C5Si3Ti2 (#156), under uniaxial strain of +1.6% in the [1-100] direction
functional: PBEsol
remark: doubtful
harmonic average of the effective mass of holes over crystal directions: 0.694 m₀